{"formula": "(Gd,Ti):Hf₀.₅Zr₀.₅O₂, tetragonal P42/nmc, 6.25% Gd plus 3.12% Ti cation-site substitution with compensating vacancies on 1.56% of O sites", "case": "fully relaxed Zr₁₅Hf₁₄Gd₂TiO₆₃ supercell, one special quasi-random structure", "xc": "DFT (LDA)", "remark": "not checked against measurements; 4f levels left out", "calculated band gap E_g (counting any defect levels) [eV]": 3.6}